LC-ωPBE-D3(BJ)/SMD//B3LYP-D4 run on Si nitride Si-N bond cleavage by HF + H3O⁺ (Si(OH)2F-NHSiH3 cluster, water as solvent), 3 further explicit waters, etchant at 1 mol/L, its parts already together, associative path (remark: this method missed its lab check; ωB97M-V's Si-N barriers are far below those from measured etch rates) finished: activation free energy at 25 °C (largest rise from the reactants or any earlier minimum) = 41.4 kJ mol⁻¹, log₁₀(k_TST/s⁻¹) per bond (25 °C, [preassociated etchant] = 1 M) = 5.5
PBE0-D3(BJ)/SMD//B3LYP-D4 run on the aqueous cleavage of the Al-N bond of Al(OH)2(H2O)-NHAl(OH)2(H2O) (a cluster model of AlN) by two HF, 3 further explicit waters, etchant at 1 mol/L, its parts already together, a path on which the metal first binds the new group (remark: this method missed its lab check; rough, as its top isn't a saddle; the metal has fewer neighbors than in many solids, so may react far more easily than its film; the metal may hold too few waters; ωB97M-V's barriers on metals are below measured ones; forms with a further bridge, which can be much lower, were left out) finished: activation free energy at 25 °C (largest rise from the reactants or any earlier minimum) = 53.5 kJ mol⁻¹, log₁₀(k_TST/s⁻¹) per bond (25 °C, [preassociated etchant] = 1 M) = 3.4
ωB97M-V/SMD//B3LYP-D4 run on the aqueous cleavage of the Si-O bond of Si(CH3)(OH)2-OSiH3 (a cluster model of a low-k organosilicate) by water (helped by H2SO4), 3 further explicit waters, etchant at 1 mol/L, its parts already together, associative path (remark: this method missed its lab check) finished: activation free energy at 25 °C (largest rise from the reactants or any earlier minimum) = 76.3 kJ mol⁻¹, log₁₀(k_TST/s⁻¹) per bond (25 °C, [preassociated etchant] = 1 M) = -0.6
ωB97M-V/SMD//B3LYP-D4 run on Si-O bond hydrolysis (Zr silicate cluster: Si(OH)3-OZr(OH)3, acid: H3O⁺, solvent: water), 3 further explicit waters, etchant at 1 mol/L, associative path (remark: this method missed its lab check; the metal has fewer neighbors than in many solids, so may react far more easily than its film; the metal may hold too few waters; forms with a further bridge, which can be much lower, were left out) finished: activation free energy at 25 °C (largest rise from the reactants or any earlier minimum) = 75.4 kJ mol⁻¹, log10 of the Eyring rate constant per bond (s⁻¹) at 25 °C and 1 M etchant = -0.4
ωB97M-V/SMD//B3LYP-D4 run on reaction of H3PO4 with Al(OH)2(H2O)–OAl(OH)2(H2O) (model compound for Al2O3) that cleaves the Al–O linkage in aqueous solution, 3 further explicit waters, etchant at 1 mol/L, a path on which the metal first binds the new group (remark: this method missed its lab check; the metal has fewer neighbors than in many solids, so may react far more easily than its film; the metal may hold too few waters; ωB97M-V's barriers on metals are below measured ones; forms with a further bridge, which can be much lower, were left out) finished: activation free energy at 25 °C (largest rise from the reactants or any earlier minimum) = 51.7 kJ mol⁻¹, log10 of the Eyring rate constant per bond (s⁻¹) at 25 °C and 1 M etchant = 3.7
ωB97M-V/SMD//B3LYP-D4 run on the aqueous oxidation of the Si-H bond of SiH-H on an edge of a ten-atom cage cut from silicon and capped with H, as on a (100) face (a cluster model of silicon) by peracetic acid, 3 further explicit waters, etchant at 1 mol/L, an alternative to the lowest path found, one-step oxidation (remark: this method missed its lab check; probably too high, as this functional overestimates saddles with a long O-O bond) finished: activation free energy at 25 °C (largest rise from the reactants or any earlier minimum) = 145.5 kJ mol⁻¹
ωB97M-V/C-PCM//B3LYP-D4 run on the aqueous oxidation of the Ge-Si bond of Ge(OSiH3)(SiH3)2-SiH3 (a cluster model of SiGe under its native oxide) by HO2⁻, 3 further explicit waters, etchant at 1 mol/L, multistep oxidation (remark: this method missed its lab check; ωB97M-V's barriers for Ge and SiGe are far above those from measured etch rates) finished: activation free energy at 25 °C (largest rise from the reactants or any earlier minimum) = 27.7 kJ mol⁻¹, log10 of the Eyring rate constant per bond (s⁻¹) at 25 °C and 1 M etchant = 7.9
PBE0-D3(BJ)/SMD//B3LYP-D4 run on aqueous cleavage of the Si-O bond of Si(C3H7)(OH)2-OSiH3 (a cluster model of a low-k film or a silane's monolayer) by HF with H3O⁺, 3 further explicit waters, etchant at 1 mol/L, its parts already together, associative path (remark: this method missed its lab check) finished: activation free energy at 25 °C (largest rise from the reactants or any earlier minimum) = 71.5 kJ mol⁻¹, log₁₀(k_TST/s⁻¹) per bond (25 °C, [preassociated etchant] = 1 M) = 0.3
r2SCAN-D4/SMD//B3LYP-D4 run on hydrolysis of the Si–Ge bond in the SiGe cluster model SiH2(OH)-GeH3 by H2O in aqueous solution, 3 further explicit waters, in pure water, associative path (remark: this method missed its lab check; ωB97M-V's barriers for Ge and SiGe are far above those from measured etch rates) finished: activation free energy at 25 °C (largest rise from the reactants or any earlier minimum) = 78.2 kJ mol⁻¹, log10 of the reaction rate per bond in 1/s from the Eyring equation for pure water at 25 °C = -0.9
ωB97M-V/C-PCM//B3LYP-D4 run on aqueous cleavage of the Sc-N bond of Sc(OH)2(H2O)-NHSc(OH)2(H2O) (a cluster model of ScN) by H2O2 (keeping its O-O bond), 3 further explicit waters, etchant at 1 mol/L, a path on which the metal first binds the new group (remark: this method missed its lab check; the metal has fewer neighbors than in many solids, so may react far more easily than its film; the metal may hold too few waters; ωB97M-V's barriers on metals are below measured ones; forms with a further bridge, which can be much lower, were left out) finished: activation free energy at 25 °C (largest rise from the reactants or any earlier minimum) = 66.9 kJ mol⁻¹, log10 of the Eyring rate constant per bond (s⁻¹) at 25 °C and 1 M etchant = 1.1
LC-ωPBE-D3(BJ)/SMD//B3LYP-D4 run on attack of aqueous HF2⁻ on the SiGeSn cluster model Si(SiH3)(SnH3)(OH)-SiH3 with cleavage of the Si–Si bond, 3 further explicit waters, etchant at 1 mol/L, an alternative to the lowest path found, associative path (remark: this method missed its lab check; rough, as a constrained structure stands in for a saddle) finished: activation free energy at 25 °C (largest rise from the reactants or any earlier minimum) = 115.3 kJ mol⁻¹
LC-ωPBE-D3(BJ)/SMD//B3LYP-D4 run on aqueous scission of the silicon–oxygen bond in SiF3-OSiH3 (a molecular model for SiO2) by H3PO4 in the presence of H3O⁺, 3 further explicit waters, etchant at 1 mol/L, its parts already together, associative path (remark: this method missed its lab check; rough, as its top isn't a saddle) finished: activation free energy at 25 °C (largest rise from the reactants or any earlier minimum) = 47.6 kJ mol⁻¹, log₁₀(k_TST/s⁻¹) per bond (25 °C, [preassociated etchant] = 1 M) = 4.4
ωB97M-V/C-PCM//B3LYP-D4 run on Ge–H bond cleavage by F⁻ in the germanium cluster model GeH(GeH3)2–H in aqueous solution, 3 further explicit waters, etchant at 1 mol/L, direct path with no adduct (remark: this method missed its lab check; ωB97M-V's barriers for Ge and SiGe are far above those from measured etch rates) finished: activation free energy at 25 °C (largest rise from the reactants or any earlier minimum) = 174.4 kJ mol⁻¹, log10 of the Eyring rate constant per bond (s⁻¹) at 25 °C and 1 M etchant = -17.8
ωB97M-V/SMD//B3LYP-D4 run on aqueous cleavage of the Si-Cl bond of Si(OSiH3)2(OH)-Cl (a cluster model of SiO2 with leftover Cl) by acid hydrolysis with H3O⁺, 3 further explicit waters, etchant at 1 mol/L, associative path (remark: this method missed its lab check; probably too high, as the hydronium must stay beside the bond) finished: activation free energy at 25 °C (largest rise from the reactants or any earlier minimum) = 69.6 kJ mol⁻¹, log10 of the Eyring rate constant per bond (s⁻¹) at 25 °C and 1 M etchant = 0.6, decimal logarithm of the second-order Eyring rate coefficient per bond in dm³ mol⁻¹ s⁻¹ at 25 °C and infinite dilution = 0.6
ωB97M-V/C-PCM//B3LYP-D4 run on aqueous cleavage of the Si-O bond of Si(OPO(OH)2)(OSiH3)2-OSiH3 (a cluster model of SiO2) by acid hydrolysis with H3O⁺, 3 further explicit waters, etchant at 1 mol/L, associative path (remark: this method missed its lab check; probably too high, as the hydronium must stay beside the bond) finished: activation free energy at 25 °C (largest rise from the reactants or any earlier minimum) = 68.3 kJ mol⁻¹, log10 of the Eyring rate constant per bond (s⁻¹) at 25 °C and 1 M etchant = 0.8
r2SCAN-D4/SMD//B3LYP-D4 run on aqueous cleavage of the Ti-N bond of Ti(OOH)(OH)2-NHTi(OH)3 (a cluster model of titanium nitride in peroxide) by OH⁻, 3 further explicit waters, etchant at 1 mol/L, hydrolysis (remark: this method missed its lab check; the metal has fewer neighbors than in many solids, so may react far more easily than its film; the metal may hold too few waters; ωB97M-V's barriers on metals are below measured ones; forms with a further bridge, which can be much lower, were left out) finished: activation free energy at 25 °C (largest rise from the reactants or any earlier minimum) = 2.5 kJ mol⁻¹, log10 of the Eyring rate constant per bond (s⁻¹) at 25 °C and 1 M etchant = 12.3